DFT results

LaTeF (P63/mmc), electrons by r²SCAN + spin-orbit coupling → peak thermoelectric power factor per relaxation time at 600 K 8.4 ×10¹⁰ W/(m K² s)